Relaxed structures from a DFT study of Sc on Al's site in InAl7N8 (Cm)

They can include metastable forms and reference structures, such as a clean host or a free molecule. Learned potentials proposed many of the starting structures, and made any amorphous part.

A periodic cell (Al27In4N32Sc), relaxed in r2SCAN with forces of up to 0.17 eV/Å left:
64
Lattice="-5.0701 6.3149 5.4776 5.0701 6.3149 -5.4776 -5.1002 6.3149 -5.4806" pbc="T T T"
Al 0.004 11.027 -8.208
N -0.737 9.484 -7.44
Al -2.629 9.441 -7.317
Sc -2.552 12.637 -7.316
N -0.45 12.637 -7.285
Al -2.629 15.831 -7.315
N -2.987 6.322 -5.477
N -3.167 9.482 -5.455
In -0.001 9.486 -5.489
N 2.106 9.507 -5.488
N -3.167 15.791 -5.453
Al -0.033 6.323 -5.444
N 1.921 6.321 -5.44
Al -5.119 9.48 -5.443
Al -5.119 15.793 -5.442
N -3.017 12.636 -5.317
Al 2.535 7.936 -4.555
N -0.68 7.794 -4.488
Al -2.548 7.899 -4.539
N -5.753 8.011 -4.463
N -5.753 10.94 -4.459
Al -2.547 11.042 -4.479
N -0.663 11.166 -4.459
Al -2.546 14.231 -4.479
N -5.751 14.333 -4.457
N -5.753 17.263 -4.463
N 1.836 4.618 -2.8
N 1.837 8.026 -2.801
N -3.159 4.719 -2.728
Al -0.048 4.728 -2.748
Al -5.065 7.931 -2.73
N -3.157 7.927 -2.728
Al -0.046 7.916 -2.746
Al -5.1 11.039 -2.718
N -3.19 11.029 -2.683
Al -0.016 11.081 -2.717
Al -5.101 14.235 -2.716
N -3.19 14.245 -2.683
N -0.69 6.322 -1.972
N -5.807 9.475 -1.963
N -0.727 12.636 -1.957
Al -2.498 3.171 -1.824
N -0.589 3.153 -1.809
Al -2.606 6.323 -1.832
Al -2.496 9.475 -1.823
N -0.587 9.492 -1.808
Al -7.583 12.636 -1.824
N -5.663 12.636 -1.817
Al -2.612 12.637 -1.818
In 0.003 0.007 -0.006
N -3.123 6.323 0.036
In -0.014 6.322 0.01
In -5.072 9.472 -0.011
N -2.965 9.451 -0.011
Al -5.07 6.321 0.057
Al -2.536 11.021 0.924
Al -7.619 11.061 0.939
Al -2.528 4.747 0.961
N -5.732 7.792 1.019
Al -2.526 7.899 0.962
N -5.751 11.166 0.987
N -3.172 4.786 2.766
Al -5.086 7.878 2.763
N -3.173 7.856 2.766

A periodic cell (Al27In4N32Sc, charge +2), relaxed in r2SCAN with forces of up to 0.21 eV/Å left:
64
Lattice="-5.0701 6.3149 5.4776 5.0701 6.3149 -5.4776 -5.1002 6.3149 -5.4806" pbc="T T T"
Al 0.051 11.005 -8.179
Sc -2.281 12.784 -7.683
N -0.754 9.488 -7.426
N -0.272 12.654 -7.279
Al -2.636 15.876 -7.345
Al -2.625 9.391 -7.164
N -3.155 11.894 -6.111
N 1.921 6.347 -5.461
In -5.052 6.356 -5.474
In -0.013 9.487 -5.462
N 2.082 9.549 -5.492
N -3.169 15.827 -5.463
Al -0.036 6.317 -5.43
N -3.206 9.277 -5.372
Al -5.138 9.438 -5.409
Al -5.118 15.804 -5.448
Al 2.495 8.003 -4.58
Al -2.568 10.864 -4.587
Al -2.512 7.812 -4.491
N -0.658 7.778 -4.479
N -5.749 10.943 -4.47
N -0.72 11.177 -4.465
N -5.7 14.325 -4.468
N -5.806 7.976 -4.405
Al -2.5 14.514 -4.361
N -5.778 17.292 -4.423
N 1.785 8.111 -2.832
N -3.193 11.058 -2.766
N -3.135 4.698 -2.735
N -3.129 7.944 -2.715
Al -0.078 7.923 -2.722
Al -4.986 7.979 -2.728
Al -5.111 11.054 -2.732
Al -0.023 11.096 -2.727
Al -5.127 14.232 -2.699
N -3.214 14.248 -2.694
Al -0.15 4.77 -2.589
N 1.681 4.777 -1.998
N -5.804 9.482 -1.953
N -0.804 6.376 -1.944
Al -2.486 9.488 -1.873
Al -2.595 12.643 -1.884
N -0.718 12.643 -1.939
N -0.629 3.115 -1.78
Al -2.508 3.185 -1.791
Al -2.686 6.341 -1.788
N -0.595 9.53 -1.79
Al -7.585 12.648 -1.826
N -5.664 12.638 -1.806
In 0.007 6.316 -0.037
In -5.071 9.465 -0.009
N -2.963 9.456 -0.022
N -8.027 12.592 0.007
Al -5.059 6.304 0.067
N -3.135 6.347 0.086
Al -2.439 11.064 0.615
Al -2.523 4.776 0.967
N -5.803 7.769 1.005
Al -2.498 7.901 0.969
Al -7.558 11.085 0.969
N -5.659 11.15 1.068
N -3.18 4.822 2.76
Al -5.091 7.882 2.777
N -3.174 7.914 2.759

A periodic cell (Al27In4N32Sc, charge -2), relaxed in r2SCAN with forces of up to 0.25 eV/Å left:
64
Lattice="-5.0701 6.3149 5.4776 5.0701 6.3149 -5.4776 -5.1002 6.3149 -5.4806" pbc="T T T"
Al -0.042 11.017 -8.232
N -0.748 9.465 -7.46
Al -2.632 9.446 -7.325
N -0.447 12.63 -7.35
Al -2.633 15.813 -7.325
Sc -2.684 12.63 -7.244
In -5.101 6.316 -5.478
N -2.992 6.315 -5.468
N 1.932 6.315 -5.461
In 0.035 9.447 -5.524
N -3.153 9.485 -5.455
N 2.129 9.506 -5.506
N -3.153 15.775 -5.455
Al -0.027 6.315 -5.444
Al -5.115 9.541 -5.45
Al -0.283 12.63 -5.391
Al -5.115 15.719 -5.449
N -2.379 12.63 -5.235
Al 2.54 7.94 -4.566
N -0.672 7.788 -4.511
Al -2.542 7.892 -4.53
N -5.753 8.032 -4.502
N -5.775 10.996 -4.476
Al -2.454 11.003 -4.451
N -5.775 14.263 -4.477
Al -2.454 14.257 -4.452
N -5.753 17.228 -4.502
N -0.569 11.037 -4.393
N 1.827 4.593 -2.841
N -3.226 4.66 -2.759
Al -5.112 7.928 -2.754
N -3.226 7.971 -2.758
N 1.827 8.037 -2.841
Al -5.112 11.049 -2.753
Al -5.112 14.211 -2.753
Al -0.08 4.775 -2.722
Al -0.08 7.856 -2.722
N -3.193 11.025 -2.687
Al 0.027 11.046 -2.683
N -3.192 14.235 -2.688
N -0.99 6.315 -2.157
N -5.818 9.481 -1.982
N -0.709 12.63 -1.965
Al -2.497 3.173 -1.836
N -0.59 3.161 -1.802
Al -2.794 6.315 -1.846
Al -2.497 9.457 -1.836
N -0.59 9.47 -1.801
Al -7.568 12.63 -1.811
N -5.653 12.63 -1.811
Al -2.6 12.63 -1.84
In 0.088 6.314 -0.198
N -3.241 6.315 0.035
N -2.941 9.439 -0.027
In -5.035 9.498 -0.046
Al -2.554 4.786 0.934
Al -2.554 7.844 0.934
Al -2.53 11.006 0.912
Al -7.611 11.053 0.947
N -5.742 11.158 0.966
N -5.639 7.908 1.085
N -3.146 4.786 2.786
N -3.146 7.844 2.786
Al -5.043 7.899 2.795

A periodic cell (Al27In4N32Sc, charge -1, atomic moments summing to 0.6 μB), relaxed in r2SCAN with forces of up to 0.24 eV/Å left:
64
Lattice="-5.0701 6.3149 5.4776 5.0701 6.3149 -5.4776 -5.1002 6.3149 -5.4806" pbc="T T T"
Al -0.035 11.02 -8.221
N -0.741 9.464 -7.455
Al -2.629 9.438 -7.326
Sc -2.665 12.63 -7.271
N -0.479 12.63 -7.296
Al -2.629 15.822 -7.326
N -2.985 6.315 -5.479
N 1.927 6.315 -5.453
Al -5.11 9.511 -5.457
N -3.154 9.479 -5.459
In 0.015 9.472 -5.507
N 2.12 9.513 -5.497
Al -5.11 15.749 -5.457
N -3.154 15.781 -5.458
Al -0.029 6.315 -5.445
Al -0.046 12.63 -5.423
N -2.866 12.63 -5.203
Al 2.542 7.937 -4.569
N -0.673 7.794 -4.503
Al -2.544 7.892 -4.54
N -5.748 8.02 -4.492
N -5.74 10.98 -4.482
Al -2.51 11.018 -4.451
Al -2.51 14.242 -4.451
N -5.74 14.28 -4.481
N -5.749 17.24 -4.492
N -0.627 11.132 -4.45
N 1.839 4.593 -2.834
N 1.84 8.038 -2.835
N -3.207 4.689 -2.749
Al -0.053 4.75 -2.737
Al -5.105 7.925 -2.744
N -3.206 7.942 -2.749
Al -0.053 7.88 -2.736
Al -5.098 11.044 -2.742
N -3.187 11.014 -2.669
Al 0.002 11.065 -2.714
Al -5.098 14.216 -2.741
N -3.187 14.246 -2.669
N -0.872 6.315 -2.096
N -5.812 9.481 -1.978
N -0.715 12.63 -1.967
Al -2.708 6.315 -1.858
N -0.589 3.149 -1.819
Al -2.497 3.175 -1.83
Al -2.497 9.455 -1.83
N -0.589 9.481 -1.819
Al -7.571 12.63 -1.824
N -5.654 12.63 -1.817
Al -2.603 12.63 -1.829
In 0.082 6.315 -0.135
N -3.161 6.315 0.027
N -2.95 9.432 -0.02
In -5.056 9.473 -0.03
Al -2.515 4.762 0.946
Al -2.515 7.869 0.946
Al -2.529 11.009 0.909
Al -7.615 11.053 0.938
N -5.697 7.813 1.028
N -5.743 11.151 0.974
N -3.159 4.786 2.763
N -3.159 7.844 2.763
Al -5.068 7.88 2.764
In -5.065 6.315 5.469

A periodic cell (Al27In4N32Sc), relaxed in r2SCAN with forces of up to 0.13 eV/Å left:
64
Lattice="-5.0701 6.3149 5.4776 5.0701 6.3149 -5.4776 -5.1002 6.3149 -5.4806" pbc="T T T"
Al -0.033 11.037 -8.2
N -0.739 9.474 -7.443
Al -2.632 9.507 -7.339
Al -2.521 12.63 -7.298
N -0.61 12.617 -7.283
Al -2.631 15.788 -7.297
Al -0.007 6.297 -5.452
N 1.944 6.311 -5.462
In 0.014 9.483 -5.497
N 2.126 9.468 -5.478
N -3.233 9.627 -5.543
In -5.091 12.632 -5.481
N -2.985 12.659 -5.472
Al -0.04 12.626 -5.433
Al -5.123 15.781 -5.433
N -3.177 15.761 -5.447
N -0.553 7.773 -4.468
Sc -2.611 7.907 -4.519
Al 2.553 7.893 -4.524
N -5.706 8.009 -4.463
N -5.769 10.954 -4.461
Al -2.559 11.091 -4.535
N -0.68 11.153 -4.468
Al -2.547 14.211 -4.521
N -5.763 14.315 -4.464
N -5.753 17.253 -4.461
N -3.188 4.722 -2.71
Al -0.023 4.762 -2.731
N 1.89 4.781 -2.735
Al -5.131 7.912 -2.678
Al 0.012 7.872 -2.708
N 1.923 7.876 -2.708
Al -5.106 11.03 -2.725
N -3.189 11.026 -2.715
Al -0.026 11.061 -2.727
Al -5.109 14.224 -2.725
N -3.193 14.226 -2.715
N -3.244 7.916 -2.529
N -0.725 6.318 -1.955
N -0.725 12.628 -1.976
N -5.821 9.486 -1.948
Al -7.589 12.598 -1.864
Al -2.505 3.154 -1.834
N -0.593 3.161 -1.835
Al -2.615 6.303 -1.777
Al -2.504 9.484 -1.775
N -0.58 9.468 -1.808
N -5.664 12.627 -1.822
Al -2.609 12.63 -1.836
N -8.08 12.493 -0.074
Al -0.049 3.195 0.014
In -5.067 9.469 -0.004
N -2.962 9.484 0.046
In -0.012 12.61 -0.023
N -3.162 6.301 0.061
Al -7.619 11.008 0.949
Al -2.539 4.727 0.96
N -5.739 7.784 1.012
Al -2.538 7.892 0.966
Al -2.527 11.062 0.959
N -5.742 11.158 1.006
N -3.187 4.731 2.746
Al -5.089 7.877 2.752
N -3.174 7.876 2.775

A periodic cell (Al27In4N32Sc, charge +2), relaxed in r2SCAN with forces of up to 0.39 eV/Å left:
64
Lattice="-5.0701 6.3149 5.4776 5.0701 6.3149 -5.4776 -5.1002 6.3149 -5.4806" pbc="T T T"
Al -0.02 11.044 -8.19
N -0.733 9.466 -7.477
Al -2.624 9.533 -7.358
Al -2.544 12.626 -7.292
N -0.639 12.6 -7.272
Al -2.649 15.825 -7.28
N -3.292 9.778 -5.603
N 1.946 6.334 -5.466
In -0.113 9.358 -5.515
In -5.103 12.617 -5.459
N -3 12.725 -5.477
N -2.501 6.441 -5.403
N 2.04 9.432 -5.442
Al -0.035 12.588 -5.431
Al -5.102 15.788 -5.425
N -3.162 15.856 -5.43
N -1.114 7.438 -4.774
Al -2.556 11.161 -4.555
Al 2.57 7.893 -4.525
N -5.558 8.025 -4.462
N -5.837 10.941 -4.475
N -0.675 11.081 -4.476
N -5.751 14.326 -4.483
Al -2.538 14.253 -4.52
N -5.711 17.288 -4.477
Sc -3.024 8.178 -4.38
Al -5.104 10.987 -2.77
Al -5.073 14.225 -2.762
N -3.181 4.742 -2.699
Al 0.007 4.732 -2.729
N 1.906 4.799 -2.742
N 1.865 7.891 -2.749
N -3.175 11.008 -2.735
Al -0.02 11.051 -2.731
N -3.174 14.235 -2.723
Al -0.038 7.823 -2.604
Al -5.167 7.894 -2.588
N -3.292 7.937 -2.382
N -0.735 6.276 -1.952
N -0.7 12.619 -1.963
N -5.854 9.478 -1.946
N -5.586 12.595 -1.909
Al -2.614 12.636 -1.854
Al -7.473 12.671 -1.895
Al -2.54 3.156 -1.826
N -0.631 3.151 -1.847
N -0.583 9.45 -1.83
Al -2.623 6.301 -1.742
Al -2.5 9.507 -1.725
Al -0.091 3.268 -0.052
Al -5.047 12.461 -0.081
In -5.027 9.388 -0.021
N -3.171 6.295 0.088
N -2.929 9.507 0.078
Al -2.601 4.73 0.991
N -5.738 7.739 1.018
Al -2.528 7.898 0.973
Al -7.495 11.028 1.028
N -5.641 11.072 1.003
Al -2.524 11.082 0.97
Al -5.08 7.879 2.749
N -3.19 4.792 2.825
N -3.164 7.894 2.793
In -5.053 6.293 5.435

A periodic cell (Al27In4N32Sc, charge -2), relaxed in r2SCAN with forces of up to 0.27 eV/Å left:
64
Lattice="-5.0701 6.3149 5.4776 5.0701 6.3149 -5.4776 -5.1002 6.3149 -5.4806" pbc="T T T"
Al -0.042 11.079 -8.249
N -0.741 9.497 -7.485
Al -2.631 9.509 -7.346
N -0.619 12.634 -7.268
Al -2.53 12.651 -7.286
Al -2.637 15.811 -7.294
N 1.821 6.317 -5.47
In -5.006 6.474 -5.458
In -0.061 9.481 -5.512
N 2.037 9.501 -5.51
N -3.227 9.645 -5.546
In -5.096 12.642 -5.468
N -2.99 12.669 -5.459
Al -0.036 12.631 -5.43
N -3.181 15.774 -5.442
Sc -2.703 7.822 -4.594
Al 2.382 7.901 -4.52
N -5.778 10.944 -4.496
Al -2.557 11.093 -4.534
N -0.683 11.172 -4.469
Al -2.534 14.221 -4.518
N -5.751 14.361 -4.506
N -5.776 17.322 -4.503
N -0.553 7.808 -4.434
N -5.98 8.125 -4.358
Al -5.09 11.026 -2.769
Al -5.079 14.263 -2.777
N -3.188 4.737 -2.729
Al 0.011 4.741 -2.668
N 1.914 4.797 -2.715
Al -5.182 7.931 -2.706
Al -0.025 7.885 -2.694
N -3.187 11.019 -2.731
Al -0.051 11.086 -2.713
N -3.178 14.257 -2.731
N 1.864 7.886 -2.649
N -3.273 7.929 -2.539
N -0.79 12.614 -1.956
N -5.576 12.652 -2
N -0.738 6.313 -1.941
N -5.824 9.523 -1.919
Al -7.508 12.599 -1.935
Al -2.517 3.171 -1.831
N -0.607 3.152 -1.8
Al -2.63 6.32 -1.797
Al -2.511 9.488 -1.799
N -0.595 9.488 -1.811
Al -2.663 12.638 -1.803
N -7.36 12.389 -0.16
Al -0.076 3.114 0.04
In -5.027 9.435 -0.001
N -2.937 9.501 0.029
Al -0.033 9.534 0.03
Al -5.374 12.571 0.004
N -3.158 6.316 0.052
Al -2.552 4.714 0.938
Al -2.522 7.918 0.947
Al -2.556 11.121 0.931
N -5.729 7.77 1.032
Al -7.521 10.975 0.955
N -5.642 11.033 1.108
N -3.202 4.742 2.725
N -3.163 7.883 2.744
Al -5.096 7.852 2.808

A periodic cell (Al27In4N32Sc, charge -1, atomic moments summing to 0.5 μB), relaxed in r2SCAN with forces of up to 0.20 eV/Å left:
64
Lattice="-5.0701 6.3149 5.4776 5.0701 6.3149 -5.4776 -5.1002 6.3149 -5.4806" pbc="T T T"
Al -0.032 11.037 -8.195
Al -2.643 9.505 -7.351
N -0.742 9.472 -7.437
Al -2.525 12.613 -7.284
N -0.622 12.607 -7.277
Al -2.634 15.788 -7.287
N -3.294 9.648 -5.6
N 1.96 6.307 -5.464
In -0.019 9.471 -5.464
N 2.108 9.466 -5.479
In -5.066 12.621 -5.474
N -2.963 12.623 -5.449
Al -0.026 12.636 -5.439
Al -5.103 15.781 -5.426
N -3.161 15.753 -5.433
N -0.5 7.731 -4.468
Al 2.535 7.889 -4.519
N -5.726 8.02 -4.46
Sc -2.613 8.02 -4.45
N -5.785 10.954 -4.461
Al -2.527 11.004 -4.497
N -0.639 11.185 -4.465
Al -2.536 14.195 -4.52
N -5.748 14.312 -4.464
N -5.733 17.259 -4.461
N 1.892 4.779 -2.758
N -3.187 4.721 -2.715
Al -0.022 4.759 -2.738
Al -5.155 7.904 -2.673
Al 0.013 7.876 -2.709
N 1.929 7.867 -2.691
Al -5.114 11.039 -2.726
N -3.218 11.07 -2.694
Al -0.01 11.066 -2.722
Al -5.106 14.223 -2.721
N -3.191 14.23 -2.715
N -3.294 7.886 -2.488
N -0.715 12.633 -1.964
N -0.721 6.314 -1.948
N -5.828 9.491 -1.948
Al -2.47 9.481 -1.873
Al -7.583 12.606 -1.853
Al -2.52 3.156 -1.836
N -0.617 3.161 -1.85
Al -2.616 6.3 -1.776
N -0.531 9.477 -1.787
N -5.665 12.633 -1.827
Al -2.603 12.638 -1.831
N -8.031 12.501 -0.073
Al -0.075 3.199 -0.002
In -5.025 9.466 -0.022
N -2.922 9.486 0.002
In -10.13 12.63 -0.012
Al -5.068 12.597 0.016
N -3.15 6.3 0.06
Al -2.522 7.898 0.944
Al -7.6 11.017 0.938
Al -2.505 11.058 0.937
Al -2.549 4.724 0.959
N -5.726 7.793 1.003
N -5.722 11.139 0.998
N -3.175 4.733 2.748
Al -5.088 7.879 2.747
N -3.172 7.877 2.752

A periodic cell (Al27In4N32Sc), relaxed in r2SCAN with forces of up to 0.12 eV/Å left:
64
Lattice="-5.0701 6.3149 5.4776 5.0701 6.3149 -5.4776 -5.1002 6.3149 -5.4806" pbc="T T T"
Al -0.038 10.995 -8.19
N -0.745 9.443 -7.444
Al -2.627 9.466 -7.313
Al -2.543 12.59 -7.279
Al -2.663 15.823 -7.284
N -0.65 12.475 -7.203
N -2.969 6.321 -5.474
Al -0.037 6.317 -5.451
N 1.905 6.306 -5.459
N -3.167 9.472 -5.457
In -0.016 9.487 -5.498
N 2.086 9.49 -5.482
In -5.098 12.636 -5.477
N -2.997 12.628 -5.451
Al -0.041 12.595 -5.409
Al -5.123 15.791 -5.427
N -3.184 15.792 -5.432
Al 2.503 7.898 -4.56
N -5.808 8.017 -4.624
N -0.633 7.789 -4.473
Al -2.508 7.897 -4.535
N -5.753 10.94 -4.468
Al -2.557 11.049 -4.516
Al -2.553 14.209 -4.523
N -5.762 14.321 -4.465
N -5.756 17.265 -4.46
N -0.685 11.14 -4.438
N -3.189 4.724 -2.715
N 1.887 4.742 -2.719
Al -0.017 4.757 -2.732
Sc -5.15 7.909 -2.712
N -3.051 7.919 -2.715
Al -0.004 7.877 -2.721
N 1.938 7.875 -2.708
N -3.192 11.032 -2.707
Al -5.108 11.081 -2.721
Al -0.02 11.072 -2.716
Al -5.101 14.225 -2.729
N -3.187 14.228 -2.714
N -0.692 6.311 -1.955
N -0.727 12.631 -1.971
N -5.873 9.624 -1.888
Al -2.506 3.162 -1.831
N -0.588 3.169 -1.847
Al -2.575 6.307 -1.822
Al -2.466 9.486 -1.817
N -0.548 9.479 -1.8
Al -7.588 12.638 -1.833
Al -2.61 12.632 -1.827
N -5.671 12.659 -1.82
Al -0.021 3.181 -0.009
N -3.153 6.315 0.027
In -5.067 9.488 0.019
N -2.957 9.475 0.008
Al -2.535 4.735 0.956
N -5.742 7.78 1.002
Al -2.537 7.894 0.956
Al -7.618 11.057 0.956
Al -2.534 11.056 0.956
N -5.744 11.176 1.014
Al -5.097 7.877 2.749
N -3.188 4.773 2.758
N -3.185 7.876 2.761
In -5.048 6.3 5.446

A periodic cell (Al27In4N32Sc, charge +2), relaxed in r2SCAN with forces of up to 0.42 eV/Å left:
64
Lattice="-5.0701 6.3149 5.4776 5.0701 6.3149 -5.4776 -5.1002 6.3149 -5.4806" pbc="T T T"
Al -0.036 10.998 -8.211
N -0.712 9.433 -7.517
Al -2.577 9.468 -7.417
Al -2.614 12.471 -7.209
Al -2.738 15.913 -7.213
N -0.698 12.425 -7.146
N -2.903 9.588 -5.56
In -0.12 9.644 -5.569
In -4.926 6.344 -5.418
N 2.046 9.428 -5.445
Al -4.806 9.543 -5.397
N -3.075 12.645 -5.43
Al -0.034 12.635 -5.377
N -3.256 15.796 -5.413
Al -2.423 7.912 -4.698
Al 1.699 7.843 -4.575
N -0.426 7.803 -4.495
N -5.75 10.85 -4.461
Al -2.513 11.125 -4.5
Al -2.591 14.219 -4.509
N -5.782 14.317 -4.47
N -5.782 17.328 -4.47
N -0.667 11.216 -4.374
N -4.477 8.073 -4.098
N -3.275 7.933 -2.995
N 1.847 4.728 -2.755
Al -5.067 14.21 -2.752
N -3.198 4.68 -2.716
Al -0.055 4.733 -2.695
Sc -5.837 7.901 -2.678
N 1.995 7.856 -2.685
Al -5.107 11.06 -2.72
N -3.198 11.057 -2.728
Al -0.035 11.098 -2.665
N -3.164 14.222 -2.693
Al -0.062 7.882 -2.641
N -0.791 6.331 -1.97
Al -2.699 6.275 -1.88
Al -2.561 9.516 -1.881
Al -7.565 12.631 -1.909
N -5.665 12.65 -1.879
Al -2.48 3.123 -1.775
N -0.62 9.468 -1.814
N -5.941 9.679 -1.814
Al -2.609 12.64 -1.799
N -0.704 12.66 -1.835
N -0.533 3.133 -1.694
N -7.87 12.587 -0.062
N -3.162 6.301 -0.007
In -0.087 6.293 0.015
In -5.062 9.444 0.045
N -2.962 9.451 -0.044
Al -5.222 12.517 -0.038
N -3.249 12.563 -0.007
Al -0.087 9.485 0.062
Al -2.546 7.879 0.93
Al -2.564 11.06 0.921
Al -2.542 4.683 0.95
Al -7.608 11.012 0.963
N -5.776 7.781 1.051
N -5.755 11.113 1.055
N -3.219 4.776 2.741
N -3.186 7.872 2.731
Al -5.093 7.879 2.793

A periodic cell (Al27In4N32Sc, charge -2), relaxed in r2SCAN with forces of up to 0.19 eV/Å left:
64
Lattice="-5.0701 6.3149 5.4776 5.0701 6.3149 -5.4776 -5.1002 6.3149 -5.4806" pbc="T T T"
Al 0.011 11.035 -8.162
N -0.726 9.464 -7.446
Al -2.612 9.477 -7.324
Al -2.539 12.611 -7.28
Al -2.825 15.844 -7.293
N -0.655 12.493 -7.194
In -5.025 6.358 -5.491
N -3.147 9.477 -5.47
In -0.012 9.508 -5.484
N 2.091 9.496 -5.469
N -3.007 12.638 -5.462
N 1.922 6.314 -5.448
N -3.3 15.792 -5.432
Al -2.481 7.881 -4.564
N -5.78 8.044 -4.594
N -0.611 7.769 -4.523
Al 2.534 7.912 -4.537
N -5.741 10.963 -4.504
Al -2.559 11.069 -4.524
N -0.691 11.186 -4.472
Al -2.61 14.243 -4.524
N -5.71 14.246 -4.414
N -5.674 17.383 -4.394
Al -0.01 4.726 -2.782
N -2.987 7.887 -2.78
Al -0.032 7.871 -2.759
N -3.146 4.713 -2.71
N 1.897 4.751 -2.714
N 1.889 7.852 -2.723
N -3.209 11.042 -2.721
Al -5.15 11.081 -2.729
Al -0.066 11.094 -2.738
Al -5.078 14.225 -2.703
N -3.187 14.237 -2.677
Sc -5.13 8.01 -2.576
N -0.684 6.288 -2
N -6.128 9.714 -2.033
N -0.549 9.478 -1.885
Al -7.586 12.631 -1.852
N -0.734 12.634 -1.937
Al -2.487 3.162 -1.815
N -0.574 3.177 -1.827
Al -2.563 6.313 -1.843
Al -2.542 9.453 -1.786
Al -2.611 12.629 -1.817
N -5.667 12.667 -1.819
In -4.959 9.353 -0.17
Al -0.007 3.185 0.005
N -3.122 6.32 0.023
In 0.008 6.323 -0.041
N -7.995 12.619 -0.02
Al -5.094 12.581 0.014
Al -5.106 6.385 0.064
N -2.434 9.532 0.078
Al -0.282 9.502 0.069
Al -7.605 11.002 0.914
N -5.703 11.075 0.948
Al -2.524 4.743 0.965
Al -2.49 7.898 0.959
Al -2.447 11.112 0.993
N -5.835 7.79 1.077
N -3.264 4.833 2.721
Al -5.116 7.886 2.756
N -3.187 7.889 2.759

A periodic cell (Al27In4N32Sc, charge -1, atomic moments summing to 0.6 μB), relaxed in r2SCAN with forces of up to 0.22 eV/Å left:
64
Lattice="-5.0701 6.3149 5.4776 5.0701 6.3149 -5.4776 -5.1002 6.3149 -5.4806" pbc="T T T"
Al -0.026 10.997 -8.197
N -0.74 9.447 -7.448
Al -2.621 9.477 -7.321
Al -2.552 12.593 -7.285
Al -2.705 15.845 -7.298
N -0.68 12.44 -7.22
In -5.056 6.328 -5.476
N 1.915 6.32 -5.453
N -3.154 9.484 -5.466
In -0.014 9.516 -5.496
N 2.09 9.497 -5.474
N -3.013 12.641 -5.458
N -3.206 15.795 -5.437
Al -2.489 7.901 -4.554
N -5.788 8.034 -4.591
N -0.616 7.787 -4.504
Al 2.527 7.91 -4.549
N -5.741 10.963 -4.493
Al -2.548 11.068 -4.525
N -0.676 11.189 -4.464
Al -2.578 14.218 -4.511
N -5.749 14.32 -4.467
N -5.735 17.282 -4.458
Al -0.016 4.738 -2.768
N -3.002 7.923 -2.75
N -3.172 4.724 -2.724
N 1.884 4.745 -2.725
Al -0.011 7.878 -2.746
N 1.921 7.878 -2.711
N -3.189 11.042 -2.711
Al -5.114 11.107 -2.744
Al -0.034 11.098 -2.734
Al -5.099 14.232 -2.729
N -3.197 14.238 -2.694
Sc -5.124 7.937 -2.591
N -0.688 6.302 -1.994
N -5.966 9.713 -1.955
N -0.723 12.631 -1.933
Al -2.498 3.169 -1.822
N -0.583 3.181 -1.829
Al -2.571 6.32 -1.835
Al -2.464 9.482 -1.817
N -0.537 9.488 -1.825
Al -7.585 12.642 -1.844
Al -2.604 12.64 -1.817
N -5.668 12.676 -1.83
In -5.021 9.356 -0.085
Al -0.013 3.182 0.007
N -3.119 6.316 0.026
In -0.008 6.332 -0.031
Al -5.1 6.379 0.032
N -2.86 9.514 0.025
Al -0.046 9.488 0.046
N -8.015 12.632 -0.007
Al -5.098 12.609 0.015
Al -2.527 7.909 0.946
Al -7.587 11.04 0.934
Al -2.525 4.744 0.957
N -5.705 11.107 0.96
Al -2.514 11.078 0.962
N -5.805 7.774 1.093
N -3.216 4.802 2.741
Al -5.104 7.884 2.779
N -3.184 7.887 2.757
